Relaxed structures from a DFT study of these cases:
- a 2-atom Zn cluster on hydroxylated α-Al2O3(0001), with 15.3 bridging OH per nm²
- a single Zn adatom on hydroxylated α-Al2O3(0001), with 15.3 bridging OH per nm²
- a 3-atom Zn cluster on hydroxylated α-Al2O3(0001), with 15.3 bridging OH per nm²
- a 4-atom Zn cluster on hydroxylated α-Al2O3(0001), with 15.3 bridging OH per nm²
- a 5-atom Zn cluster on hydroxylated α-Al2O3(0001), with 15.3 bridging OH per nm²
- a 6-atom Zn cluster on hydroxylated α-Al2O3(0001), with 15.3 bridging OH per nm²

They can include metastable forms and reference structures, such as a clean host or a free molecule. Learned potentials proposed many of the starting structures, and made any amorphous part.

A slab (Al49H21O84Zn3), relaxed in r2SCAN+rVV10 with the first 35 atoms held:
157
Lattice="12.5758 0 0 -6.2879 10.891 0 0 0 26" pbc="T T F"
Al 0.001 0 2
Al 8.085 1.556 2
Al 3.594 3.112 2
Al -0.897 4.668 2
Al 7.187 6.224 2
Al 2.696 7.78 2
Al -1.796 9.336 2
O 11.002 0.59 2.137
O 1.299 1.069 2.137
O 3.871 1.453 2.137
O 6.511 2.146 2.137
O 9.383 2.625 2.137
O -0.621 3.009 2.137
O 2.019 3.702 2.137
O 4.892 4.181 2.137
O 7.464 4.565 2.137
O -2.472 5.258 2.137
O 0.401 5.737 2.137
O 2.972 6.121 2.137
O 5.612 6.814 2.137
O -4.091 7.293 2.137
O -1.519 7.677 2.137
O 1.121 8.369 2.137
O 3.994 8.848 2.137
O 6.565 9.233 2.137
O -3.37 9.925 2.137
O -0.498 10.404 2.137
O 2.074 10.788 2.137
Al 5.39 1.038 3.002
Al 0.899 2.594 3.002
Al 8.984 4.149 3.002
Al 4.492 5.705 3.002
Al 0.001 7.261 3.002
Al -4.49 8.817 3.002
Al 3.594 10.373 3.002
Al 2.696 0.519 3.281
Al 10.78 2.074 3.281
Al 6.289 3.631 3.281
Al 1.799 5.187 3.281
Al -2.695 6.743 3.28
Al 5.39 8.299 3.281
Al 0.899 9.854 3.282
O 4.276 0.066 4.281
O 6.789 0.558 4.279
O 9.597 0.934 4.279
O -0.216 1.622 4.28
O 2.298 2.115 4.277
O 5.107 2.488 4.279
O 7.869 3.178 4.281
O 10.382 3.673 4.28
O 0.616 4.045 4.278
O 3.378 4.733 4.28
O 5.891 5.227 4.277
O 8.701 5.6 4.281
O -1.115 6.288 4.283
O 1.398 6.782 4.28
O 4.207 7.156 4.278
O 6.97 7.845 4.279
O -3.091 8.338 4.279
O -0.285 8.71 4.281
O 2.478 9.4 4.281
O 4.991 9.894 4.277
O -4.775 10.268 4.278
Al -0.895 4.666 5.143
Al 7.186 6.223 5.148
Al 8.085 1.555 5.153
Al 3.596 3.11 5.153
Al 2.697 7.778 5.153
Al -1.797 9.335 5.152
Al -6.288 10.89 5.151
Al 5.388 1.037 5.614
Al 0.901 2.591 5.61
Al 8.979 4.152 5.613
Al 4.488 5.705 5.612
Al -0.001 7.263 5.611
Al -4.495 8.821 5.61
Al 3.589 10.371 5.612
O 8.362 0.122 6.466
O 11.184 0.477 6.465
O 1.113 0.963 6.464
O 3.869 1.675 6.464
O 6.696 2.034 6.467
O 9.199 2.523 6.467
O -0.626 3.23 6.456
O 2.206 3.589 6.464
O 4.707 4.075 6.466
O 7.461 4.789 6.463
O -2.287 5.148 6.485
O 0.213 5.63 6.469
O 2.969 6.344 6.463
O 5.795 6.701 6.464
O 8.295 7.188 6.46
O -1.522 7.893 6.472
O 1.304 8.257 6.469
O 3.806 8.742 6.465
O 6.562 9.456 6.463
O -3.185 9.814 6.465
O -0.683 10.296 6.468
Al 2.696 0.517 7.391
Al 10.777 2.067 7.381
Al 6.288 3.629 7.391
Al 1.808 5.185 7.391
Al -2.71 6.749 7.382
Al 5.389 8.297 7.391
Al 0.903 9.853 7.394
Al 12.553 0.017 7.722
Al 8.064 1.575 7.726
Al 3.574 3.13 7.724
Al -0.902 4.668 7.703
Al 7.157 6.242 7.717
Al 2.674 7.8 7.727
Al -1.814 9.359 7.726
O 6.936 0.444 8.608
O 9.607 1.115 8.575
O -0.421 1.546 8.616
O 2.444 2 8.607
H 0.342 2.148 8.639
O 5.114 2.655 8.569
O 7.662 3.1 8.622
O -2.021 3.565 8.632
H 8.411 3.718 8.65
O 0.633 4.207 8.553
O 3.173 4.653 8.625
O 6.04 5.112 8.61
O 8.707 5.782 8.571
O -1.278 6.217 8.638
O 1.538 6.669 8.602
H -0.525 6.843 8.601
O 4.214 7.321 8.566
O 6.761 7.764 8.622
O -2.954 8.227 8.588
H 7.508 8.387 8.642
O -0.277 8.872 8.57
O 2.272 9.32 8.628
O 5.134 9.781 8.602
O -4.771 10.437 8.57
O -2.221 10.875 8.629
H 4.818 0.601 8.658
H 3.925 5.268 8.656
H 3.025 9.933 8.66
H 2.822 1.726 9.446
H -1.581 3.195 9.408
H 7.307 0.175 9.452
H 9.759 1.374 9.486
H 5.286 2.899 9.478
H 0.815 4.364 9.482
H 6.416 4.843 9.452
H 8.784 6.051 9.492
H 1.883 6.392 9.455
H 4.387 7.551 9.478
H -2.694 8.025 9.491
H -0.11 9.106 9.483
H 5.496 9.515 9.45
H -4.614 10.694 9.478
Zn -1.528 5.917 10.815
Zn 9.165 4.157 11.523
Zn -0.888 3.591 11.853

A slab (Al49H21O84Zn3), relaxed in PBEsol with the first 35 atoms held:
157
Lattice="12.5758 0 0 -6.2879 10.891 0 0 0 26" pbc="T T F"
Al 0.001 0 2
Al 8.085 1.556 2
Al 3.594 3.112 2
Al -0.897 4.668 2
Al 7.187 6.224 2
Al 2.696 7.78 2
Al -1.796 9.336 2
O 11.002 0.59 2.137
O 1.299 1.069 2.137
O 3.871 1.453 2.137
O 6.511 2.146 2.137
O 9.383 2.625 2.137
O -0.621 3.009 2.137
O 2.019 3.702 2.137
O 4.892 4.181 2.137
O 7.464 4.565 2.137
O -2.472 5.258 2.137
O 0.401 5.737 2.137
O 2.972 6.121 2.137
O 5.612 6.814 2.137
O -4.091 7.293 2.137
O -1.519 7.677 2.137
O 1.121 8.369 2.137
O 3.994 8.848 2.137
O 6.565 9.233 2.137
O -3.37 9.925 2.137
O -0.498 10.404 2.137
O 2.074 10.788 2.137
Al 5.39 1.038 3.002
Al 0.899 2.594 3.002
Al 8.984 4.149 3.002
Al 4.492 5.705 3.002
Al 0.001 7.261 3.002
Al -4.49 8.817 3.002
Al 3.594 10.373 3.002
Al 2.696 0.519 3.293
Al 10.78 2.074 3.293
Al 6.289 3.631 3.293
Al 1.798 5.187 3.293
Al -2.695 6.743 3.292
Al 5.39 8.298 3.293
Al 0.899 9.854 3.294
O 4.275 0.067 4.29
O 6.787 0.556 4.288
O 9.6 0.934 4.288
O -0.217 1.623 4.289
O 2.296 2.113 4.287
O 5.109 2.488 4.288
O 7.868 3.18 4.291
O 10.38 3.671 4.289
O 0.618 4.044 4.287
O 3.376 4.734 4.289
O 5.889 5.225 4.286
O 8.704 5.6 4.29
O -1.116 6.29 4.292
O 1.396 6.78 4.289
O 4.21 7.156 4.287
O 6.969 7.847 4.288
O -3.093 8.336 4.288
O -0.283 8.711 4.29
O 2.477 9.402 4.29
O 4.99 9.893 4.287
O -4.772 10.268 4.287
Al 8.085 1.555 5.166
Al 3.596 3.11 5.165
Al -0.894 4.666 5.158
Al 7.186 6.222 5.163
Al 2.697 7.777 5.166
Al -1.796 9.335 5.166
Al -6.287 10.889 5.164
Al 5.388 1.037 5.626
Al 0.9 2.591 5.623
Al 8.98 4.152 5.626
Al 4.488 5.705 5.624
Al -0.002 7.262 5.623
Al -4.495 8.82 5.623
Al 3.589 10.371 5.624
O 8.362 0.124 6.483
O 11.184 0.477 6.485
O 1.112 0.962 6.482
O 3.868 1.676 6.481
O 6.696 2.033 6.487
O 9.198 2.523 6.486
O -0.627 3.231 6.474
O 2.206 3.589 6.484
O 4.707 4.074 6.483
O 7.46 4.79 6.481
O -2.286 5.148 6.503
O 0.214 5.629 6.487
O 2.969 6.346 6.48
O 5.795 6.701 6.484
O 8.295 7.187 6.48
O -1.523 7.895 6.489
O 1.305 8.257 6.488
O 3.807 8.741 6.483
O 6.561 9.457 6.479
O -3.184 9.813 6.485
O -0.683 10.295 6.486
Al 2.696 0.516 7.412
Al 10.777 2.068 7.404
Al 6.288 3.629 7.41
Al 1.807 5.185 7.413
Al -2.709 6.749 7.406
Al 5.389 8.296 7.41
Al 0.903 9.853 7.413
Al 12.551 0.018 7.749
Al -0.904 4.669 7.733
Al 7.157 6.243 7.748
Al 8.062 1.576 7.754
Al 3.572 3.132 7.752
Al 2.673 7.801 7.754
Al -1.816 9.359 7.754
O 6.932 0.438 8.644
O 9.609 1.102 8.606
O -0.415 1.554 8.648
O 2.438 1.996 8.64
O 5.117 2.638 8.596
O 0.637 4.19 8.582
O 6.034 5.106 8.645
O 8.712 5.762 8.598
O 1.533 6.666 8.636
H -0.507 6.862 8.627
O 4.218 7.304 8.594
O -2.963 8.224 8.623
O -0.272 8.856 8.597
O 5.129 9.776 8.639
O -4.769 10.421 8.598
H 4.834 0.621 8.678
H 0.362 2.165 8.658
O 7.665 3.109 8.655
O -2.023 3.559 8.671
H 8.424 3.739 8.668
O 3.178 4.662 8.656
H 3.943 5.287 8.674
O -1.271 6.226 8.665
O 6.765 7.774 8.654
H 7.527 8.402 8.663
O 2.277 9.329 8.66
H 3.045 9.95 8.679
O -2.217 10.884 8.661
H -1.534 3.165 9.423
H 7.361 0.131 9.46
H 9.759 1.406 9.514
H 2.862 1.69 9.46
H 5.288 2.922 9.505
H 0.796 4.391 9.519
H 6.465 4.801 9.461
H 8.813 6.037 9.529
H 1.928 6.354 9.468
H 4.391 7.576 9.506
H -2.654 7.98 9.514
H -0.106 9.129 9.51
H 5.551 9.471 9.459
H -4.61 10.714 9.505
Zn -1.562 5.966 10.876
Zn 9.222 4.119 11.566
Zn -0.802 3.65 11.846

A slab (Al49H21O84Zn3), relaxed in rev-vdW-DF2 with the first 35 atoms held:
157
Lattice="12.5758 0 0 -6.2879 10.891 0 0 0 26" pbc="T T F"
Al 0.001 0 2
Al 8.085 1.556 2
Al 3.594 3.112 2
Al -0.897 4.668 2
Al 7.187 6.224 2
Al 2.696 7.78 2
Al -1.796 9.336 2
O 11.002 0.59 2.137
O 1.299 1.069 2.137
O 3.871 1.453 2.137
O 6.511 2.146 2.137
O 9.383 2.625 2.137
O -0.621 3.009 2.137
O 2.019 3.702 2.137
O 4.892 4.181 2.137
O 7.464 4.565 2.137
O -2.472 5.258 2.137
O 0.401 5.737 2.137
O 2.972 6.121 2.137
O 5.612 6.814 2.137
O -4.091 7.293 2.137
O -1.519 7.677 2.137
O 1.121 8.369 2.137
O 3.994 8.848 2.137
O 6.565 9.233 2.137
O -3.37 9.925 2.137
O -0.498 10.404 2.137
O 2.074 10.788 2.137
Al 5.39 1.038 3.002
Al 0.899 2.594 3.002
Al 8.984 4.149 3.002
Al 4.492 5.705 3.002
Al 0.001 7.261 3.002
Al -4.49 8.817 3.002
Al 3.594 10.373 3.002
Al 2.696 0.519 3.301
Al 10.78 2.075 3.3
Al 6.289 3.631 3.301
Al 1.798 5.187 3.301
Al -2.694 6.743 3.3
Al 5.39 8.298 3.301
Al 0.899 9.854 3.301
O 4.274 0.067 4.3
O 6.789 0.556 4.298
O 9.599 0.934 4.298
O -0.218 1.622 4.3
O 2.298 2.113 4.297
O 5.108 2.49 4.298
O 7.867 3.178 4.3
O 10.382 3.67 4.298
O 0.617 4.046 4.298
O 3.375 4.734 4.3
O 5.891 5.225 4.297
O 8.702 5.602 4.299
O -1.117 6.29 4.302
O 1.398 6.78 4.299
O 4.209 7.157 4.298
O 6.968 7.846 4.299
O -3.092 8.336 4.298
O -0.282 8.712 4.3
O 2.476 9.401 4.3
O 4.992 9.892 4.297
O -4.773 10.269 4.298
Al 8.086 1.554 5.18
Al 3.596 3.11 5.18
Al -0.896 4.666 5.175
Al 7.186 6.223 5.177
Al 2.696 7.778 5.181
Al -1.796 9.335 5.18
Al -6.287 10.889 5.179
Al 5.388 1.038 5.642
Al 0.899 2.593 5.639
Al 8.979 4.151 5.641
Al 4.489 5.705 5.641
Al -0.002 7.262 5.641
Al -4.494 8.819 5.64
Al 3.59 10.371 5.641
O 8.36 0.12 6.503
O 11.184 0.479 6.505
O 1.115 0.964 6.504
O 3.868 1.675 6.503
O 6.695 2.035 6.507
O 9.199 2.521 6.505
O -0.625 3.231 6.497
O 2.204 3.591 6.506
O 4.708 4.075 6.505
O 7.46 4.788 6.502
O -2.289 5.148 6.517
O 0.216 5.63 6.507
O 2.969 6.343 6.503
O 5.794 6.704 6.505
O 8.299 7.187 6.502
O -1.523 7.895 6.507
O 1.304 8.259 6.508
O 3.808 8.742 6.505
O 6.562 9.455 6.502
O -3.186 9.816 6.505
O -0.682 10.297 6.507
Al 2.697 0.518 7.436
Al 10.779 2.071 7.428
Al 6.289 3.629 7.437
Al 1.804 5.185 7.437
Al -2.701 6.745 7.435
Al 5.391 8.297 7.437
Al 0.902 9.853 7.44
Al 12.553 0.02 7.776
Al 8.063 1.575 7.778
Al 3.573 3.132 7.778
Al -0.911 4.678 7.765
Al 7.16 6.244 7.773
Al 2.673 7.8 7.78
Al -1.817 9.358 7.778
O 9.608 1.093 8.63
O 5.118 2.642 8.628
O 0.63 4.192 8.617
O 8.708 5.761 8.629
O 4.217 7.307 8.626
O -0.275 8.861 8.628
O -4.768 10.423 8.628
O 6.927 0.444 8.67
H 4.836 0.614 8.718
O -0.416 1.552 8.682
O 2.436 2.001 8.67
H 0.353 2.166 8.702
O 7.671 3.106 8.686
O -2.043 3.56 8.68
H 8.43 3.732 8.703
O 3.176 4.659 8.69
O 6.028 5.113 8.67
H 3.938 5.281 8.718
O -1.292 6.218 8.694
O 1.532 6.668 8.667
H -0.531 6.849 8.683
O 6.768 7.771 8.687
O -2.964 8.228 8.657
H 7.529 8.395 8.708
O 2.277 9.326 8.692
O 5.127 9.781 8.667
H 3.04 9.948 8.72
O -2.214 10.882 8.692
H 7.319 0.159 9.511
H 9.768 1.362 9.546
H 2.833 1.714 9.508
H 5.288 2.903 9.543
H -1.602 3.211 9.477
H 0.81 4.403 9.545
H 6.42 4.835 9.514
H 1.908 6.381 9.515
H 4.388 7.559 9.543
H -2.642 7.994 9.542
H -0.108 9.11 9.548
H 5.516 9.498 9.51
H -4.607 10.691 9.543
H 8.817 6.041 9.553
Zn -1.524 5.968 11.195
Zn 8.973 4.103 11.708
Zn -0.926 3.365 11.981

A slab (Al49H21O84Zn4), relaxed in r2SCAN+rVV10 with the first 35 atoms held:
158
Lattice="12.5758 0 0 -6.2879 10.891 0 0 0 26" pbc="T T F"
Al 0.001 0 2
Al 8.085 1.556 2
Al 3.594 3.112 2
Al -0.897 4.668 2
Al 7.187 6.224 2
Al 2.696 7.78 2
Al -1.796 9.336 2
O 11.002 0.59 2.137
O 1.299 1.069 2.137
O 3.871 1.453 2.137
O 6.511 2.146 2.137
O 9.383 2.625 2.137
O -0.621 3.009 2.137
O 2.019 3.702 2.137
O 4.892 4.181 2.137
O 7.464 4.565 2.137
O -2.472 5.258 2.137
O 0.401 5.737 2.137
O 2.972 6.121 2.137
O 5.612 6.814 2.137
O -4.091 7.293 2.137
O -1.519 7.677 2.137
O 1.121 8.369 2.137
O 3.994 8.848 2.137
O 6.565 9.233 2.137
O -3.37 9.925 2.137
O -0.498 10.404 2.137
O 2.074 10.788 2.137
Al 5.39 1.038 3.002
Al 0.899 2.594 3.002
Al 8.984 4.149 3.002
Al 4.492 5.705 3.002
Al 0.001 7.261 3.002
Al -4.49 8.817 3.002
Al 3.594 10.373 3.002
Al 2.695 0.519 3.283
Al 10.781 2.075 3.281
Al 6.288 3.63 3.281
Al 1.797 5.187 3.282
Al -2.693 6.743 3.281
Al 5.39 8.299 3.281
Al 0.898 9.854 3.281
O 4.274 0.065 4.282
O 6.788 0.56 4.278
O 9.598 0.934 4.277
O -0.216 1.621 4.28
O 2.298 2.114 4.279
O 5.106 2.49 4.28
O 7.868 3.177 4.28
O 10.382 3.67 4.278
O 0.615 4.044 4.279
O 3.377 4.734 4.28
O 5.891 5.228 4.279
O 8.7 5.601 4.278
O -1.115 6.288 4.28
O 1.399 6.782 4.277
O 4.21 7.156 4.281
O 6.969 7.844 4.281
O -3.093 8.337 4.279
O -0.284 8.713 4.278
O 2.478 9.401 4.278
O 4.993 9.893 4.278
O -4.776 10.266 4.281
Al 8.085 1.554 5.147
Al 7.19 6.223 5.142
Al 2.694 7.779 5.149
Al 0 0 5.153
Al 3.593 3.111 5.151
Al -0.895 4.666 5.154
Al -1.795 9.333 5.154
Al 5.386 1.036 5.613
Al 0.896 2.592 5.615
Al 8.986 4.147 5.608
Al 4.487 5.709 5.612
Al -0.003 7.26 5.612
Al -4.492 8.82 5.611
Al 3.59 10.376 5.611
O 8.354 0.12 6.456
O 11.19 0.478 6.462
O 1.116 0.96 6.467
O 3.871 1.678 6.467
O 6.693 2.037 6.47
O 9.196 2.518 6.465
O -0.623 3.231 6.464
O 2.203 3.59 6.466
O 4.705 4.079 6.463
O 7.461 4.782 6.457
O -2.287 5.145 6.465
O 0.215 5.631 6.465
O 2.97 6.344 6.463
O 5.798 6.705 6.48
O 8.299 7.186 6.467
O -1.522 7.9 6.464
O 1.302 8.257 6.464
O 3.804 8.744 6.458
O 6.563 9.447 6.471
O -3.187 9.813 6.469
O -0.684 10.3 6.467
Al 2.699 0.517 7.396
Al 10.784 2.071 7.394
Al 6.279 3.627 7.374
Al 1.795 5.185 7.392
Al -2.683 6.74 7.391
Al 5.375 8.304 7.386
Al 0.897 9.852 7.393
Al 12.558 0.022 7.726
Al 8.069 1.565 7.713
Al 3.57 3.13 7.723
Al -0.918 4.685 7.727
Al 7.181 6.23 7.7
Al 2.666 7.798 7.717
Al -1.818 9.355 7.728
O 6.937 0.454 8.607
O 9.607 1.094 8.554
O -0.423 1.539 8.626
O 2.446 2.001 8.608
O 5.116 2.678 8.582
O 7.685 3.11 8.622
O -2.053 3.556 8.602
H 8.445 3.722 8.592
O 0.622 4.21 8.568
O 3.171 4.655 8.621
O 6.053 5.121 8.608
H 3.913 5.283 8.641
O 8.713 5.761 8.556
O -1.32 6.207 8.624
O 1.547 6.668 8.606
O 4.213 7.337 8.571
O 6.801 7.768 8.639
O -2.952 8.223 8.602
H 7.55 8.398 8.609
O -0.278 8.882 8.569
O 2.269 9.32 8.617
O 5.131 9.782 8.587
H 3.017 9.941 8.639
O -4.768 10.429 8.57
O -2.22 10.875 8.628
H 4.822 0.597 8.664
H 0.326 2.158 8.66
H -0.567 6.822 8.657
H 6.466 4.78 9.411
H 7.298 0.198 9.46
H 9.761 1.276 9.485
H 2.812 1.73 9.454
H 5.229 2.968 9.489
H -1.714 3.276 9.456
H 0.791 4.447 9.48
H 8.879 5.961 9.48
H 1.915 6.405 9.454
H 4.299 7.617 9.49
H -2.607 7.951 9.456
H -0.104 9.115 9.48
H 5.385 9.573 9.492
H -4.605 10.654 9.486
Zn 6.522 7.502 10.885
Zn 8.209 2.719 11.159
Zn 4.744 5.664 11.489
Zn 7.235 5.136 11.693

A slab (Al49H21O84Zn4), relaxed in r2SCAN+rVV10 with the first 35 atoms held:
158
Lattice="12.5758 0 0 -6.2879 10.891 0 0 0 26" pbc="T T F"
Al 0.001 0 2
Al 8.085 1.556 2
Al 3.594 3.112 2
Al -0.897 4.668 2
Al 7.187 6.224 2
Al 2.696 7.78 2
Al -1.796 9.336 2
O 11.002 0.59 2.137
O 1.299 1.069 2.137
O 3.871 1.453 2.137
O 6.511 2.146 2.137
O 9.383 2.625 2.137
O -0.621 3.009 2.137
O 2.019 3.702 2.137
O 4.892 4.181 2.137
O 7.464 4.565 2.137
O -2.472 5.258 2.137
O 0.401 5.737 2.137
O 2.972 6.121 2.137
O 5.612 6.814 2.137
O -4.091 7.293 2.137
O -1.519 7.677 2.137
O 1.121 8.369 2.137
O 3.994 8.848 2.137
O 6.565 9.233 2.137
O -3.37 9.925 2.137
O -0.498 10.404 2.137
O 2.074 10.788 2.137
Al 5.39 1.038 3.002
Al 0.899 2.594 3.002
Al 8.984 4.149 3.002
Al 4.492 5.705 3.002
Al 0.001 7.261 3.002
Al -4.49 8.817 3.002
Al 3.594 10.373 3.002
Al 2.695 0.519 3.281
Al 10.78 2.075 3.282
Al 6.289 3.631 3.281
Al 1.797 5.186 3.281
Al -2.694 6.742 3.282
Al 5.392 8.298 3.281
Al 0.898 9.855 3.28
O 4.275 0.066 4.276
O 6.79 0.559 4.277
O 9.595 0.931 4.281
O -0.217 1.62 4.28
O 2.297 2.116 4.276
O 5.105 2.489 4.277
O 7.87 3.177 4.279
O 10.383 3.671 4.278
O 0.614 4.045 4.278
O 3.378 4.733 4.279
O 5.891 5.227 4.277
O 8.7 5.6 4.278
O -1.113 6.288 4.28
O 1.399 6.785 4.279
O 4.208 7.157 4.277
O 6.971 7.843 4.279
O -3.092 8.338 4.275
O -0.282 8.711 4.28
O 2.478 9.4 4.281
O 4.991 9.894 4.279
O -4.777 10.268 4.277
Al 2.698 7.778 5.139
Al -1.797 9.335 5.147
Al 8.083 1.557 5.152
Al 3.593 3.111 5.151
Al -0.897 4.667 5.154
Al 7.19 6.221 5.152
Al -6.286 10.89 5.152
Al 5.385 1.043 5.608
Al 0.895 2.594 5.612
Al 8.982 4.149 5.614
Al 4.494 5.702 5.609
Al -0.004 7.262 5.614
Al -4.494 8.815 5.611
Al 3.592 10.375 5.609
O 8.359 0.11 6.473
O 11.184 0.476 6.468
O 1.111 0.963 6.464
O 3.868 1.677 6.461
O 6.697 2.036 6.459
O 9.198 2.515 6.467
O -0.621 3.233 6.465
O 2.201 3.59 6.466
O 4.706 4.075 6.465
O 7.463 4.786 6.463
O -2.287 5.145 6.468
O 0.216 5.634 6.467
O 2.968 6.341 6.455
O 5.799 6.7 6.464
O 8.301 7.187 6.466
O -1.522 7.9 6.462
O 1.307 8.264 6.483
O 3.808 8.741 6.469
O 6.564 9.456 6.462
O -3.19 9.812 6.462
O -0.691 10.299 6.452
Al 2.694 0.517 7.387
Al 10.784 2.073 7.392
Al 6.289 3.628 7.389
Al 1.795 5.18 7.389
Al -2.692 6.74 7.394
Al 5.404 8.296 7.387
Al 0.873 9.863 7.376
Al 12.556 0.021 7.724
Al 8.067 1.578 7.725
Al 3.57 3.13 7.722
Al -0.921 4.688 7.726
Al 7.169 6.24 7.723
Al 2.695 7.773 7.693
Al -1.826 9.352 7.714
O 6.924 0.447 8.568
H 4.812 0.608 8.632
O 9.605 1.089 8.567
O -0.423 1.539 8.625
O 2.441 2 8.601
O 5.11 2.657 8.567
O 7.659 3.094 8.627
O -2.048 3.553 8.604
O 0.621 4.223 8.571
O 3.167 4.654 8.619
O 6.038 5.112 8.605
H 3.923 5.263 8.645
O 8.707 5.766 8.568
O -1.324 6.207 8.626
O 1.558 6.686 8.605
O 4.226 7.317 8.553
O 6.764 7.763 8.624
O -2.943 8.224 8.607
O -0.277 8.899 8.57
O 2.336 9.331 8.637
O 5.135 9.779 8.601
H 3.084 9.965 8.583
O -4.769 10.432 8.562
O -2.222 10.876 8.615
H 0.33 2.152 8.656
H 8.41 3.711 8.657
H -0.575 6.824 8.671
H 7.517 8.377 8.656
H 2.81 1.726 9.444
H -1.683 3.282 9.449
H 6.416 4.834 9.443
H 7.081 0.275 9.502
H 9.764 1.321 9.482
H 5.271 2.906 9.476
H 0.784 4.464 9.483
H 8.88 6.008 9.477
H 1.902 6.398 9.455
H 4.43 7.47 9.475
H -2.572 7.963 9.454
H -0.228 9.173 9.494
H 5.49 9.506 9.45
H -4.594 10.662 9.474
Zn 1.99 9.062 10.665
Zn 0.479 7.599 12.172
Zn 0.175 10.094 12.189
Zn 2.176 9.096 13.3

A slab (Al49H21O84Zn4), relaxed in r2SCAN+rVV10 with the first 35 atoms held:
158
Lattice="12.5758 0 0 -6.2879 10.891 0 0 0 26" pbc="T T F"
Al 0.001 0 2
Al 8.085 1.556 2
Al 3.594 3.112 2
Al -0.897 4.668 2
Al 7.187 6.224 2
Al 2.696 7.78 2
Al -1.796 9.336 2
O 11.002 0.59 2.137
O 1.299 1.069 2.137
O 3.871 1.453 2.137
O 6.511 2.146 2.137
O 9.383 2.625 2.137
O -0.621 3.009 2.137
O 2.019 3.702 2.137
O 4.892 4.181 2.137
O 7.464 4.565 2.137
O -2.472 5.258 2.137
O 0.401 5.737 2.137
O 2.972 6.121 2.137
O 5.612 6.814 2.137
O -4.091 7.293 2.137
O -1.519 7.677 2.137
O 1.121 8.369 2.137
O 3.994 8.848 2.137
O 6.565 9.233 2.137
O -3.37 9.925 2.137
O -0.498 10.404 2.137
O 2.074 10.788 2.137
Al 5.39 1.038 3.002
Al 0.899 2.594 3.002
Al 8.984 4.149 3.002
Al 4.492 5.705 3.002
Al 0.001 7.261 3.002
Al -4.49 8.817 3.002
Al 3.594 10.373 3.002
Al 2.695 0.518 3.28
Al 10.78 2.075 3.281
Al 6.29 3.631 3.281
Al 1.797 5.188 3.28
Al -2.695 6.742 3.281
Al 5.39 8.299 3.282
Al 0.9 9.854 3.281
O 4.275 0.066 4.28
O 6.789 0.559 4.278
O 9.598 0.932 4.279
O -0.215 1.622 4.28
O 2.297 2.117 4.279
O 5.107 2.489 4.278
O 7.869 3.177 4.281
O 10.382 3.671 4.277
O 0.616 4.044 4.28
O 3.377 4.733 4.282
O 5.889 5.226 4.28
O 8.698 5.6 4.278
O -1.115 6.29 4.278
O 1.4 6.782 4.278
O 4.207 7.154 4.282
O 6.97 7.845 4.282
O -3.094 8.34 4.278
O -0.283 8.712 4.278
O 2.48 9.4 4.28
O 4.993 9.893 4.279
O -4.775 10.269 4.28
Al 3.596 3.111 5.141
Al -0.9 4.668 5.149
Al -1.795 9.333 5.148
Al 0 -0.001 5.152
Al 8.088 1.554 5.154
Al 7.188 6.222 5.154
Al 2.695 7.779 5.154
Al 5.394 1.035 5.609
Al 0.893 2.598 5.612
Al 8.98 4.148 5.613
Al 4.491 5.708 5.612
Al -0.003 7.264 5.611
Al -4.495 8.816 5.613
Al 3.591 10.371 5.615
O 8.36 0.119 6.465
O 11.187 0.477 6.467
O 1.112 0.967 6.463
O 3.867 1.672 6.457
O 6.696 2.033 6.466
O 9.198 2.518 6.467
O -0.624 3.233 6.463
O 2.206 3.594 6.48
O 4.706 4.073 6.469
O 7.462 4.789 6.465
O -2.291 5.146 6.464
O 0.21 5.632 6.458
O 2.97 6.335 6.473
O 5.797 6.701 6.47
O 8.298 7.187 6.467
O -1.526 7.9 6.458
O 1.309 8.257 6.463
O 3.81 8.739 6.468
O 6.567 9.458 6.468
O -3.189 9.815 6.471
O -0.685 10.297 6.465
Al 2.685 0.516 7.377
Al 10.78 2.073 7.394
Al 6.301 3.628 7.393
Al 1.78 5.193 7.384
Al -2.696 6.741 7.393
Al 5.395 8.296 7.397
Al 0.903 9.849 7.396
Al 12.553 0.018 7.724
Al 8.066 1.572 7.728
Al 3.59 3.116 7.698
Al -0.928 4.686 7.718
Al 7.166 6.243 7.729
Al 2.678 7.801 7.727
Al -1.813 9.346 7.716
O 4.089 0 8.621
O 6.929 0.444 8.602
H 4.848 0.612 8.592
O 9.607 1.097 8.569
O -0.422 1.542 8.621
O 2.457 2.013 8.607
H 0.323 2.164 8.648
O 5.121 2.647 8.557
O 7.664 3.095 8.626
O -2.045 3.556 8.609
O 0.622 4.226 8.568
O 3.211 4.655 8.644
O 6.032 5.11 8.605
H 3.96 5.287 8.612
O 8.706 5.769 8.569
O -1.324 6.21 8.618
O 1.539 6.669 8.587
H -0.576 6.83 8.642
O 4.216 7.315 8.571
O 6.764 7.764 8.63
O -2.944 8.232 8.61
O -0.275 8.874 8.558
O 2.272 9.318 8.627
O 5.141 9.778 8.609
O -4.765 10.458 8.583
H 8.418 3.708 8.658
H 7.518 8.375 8.668
H 3.021 9.938 8.661
H 2.865 1.678 9.415
H 7.26 0.17 9.462
H 9.778 1.329 9.481
H 5.288 2.832 9.483
H -1.678 3.296 9.458
H 0.703 4.488 9.492
H 6.382 4.837 9.457
H 8.882 5.999 9.481
H 1.785 6.465 9.493
H 4.378 7.547 9.486
H -2.574 7.965 9.456
H -0.129 9.079 9.486
H 5.506 9.512 9.456
H -4.651 10.755 9.489
Zn 2.99 4.287 10.834
Zn -1.662 10.484 11.193
Zn 0.984 2.755 11.591
Zn 3.38 1.867 11.75
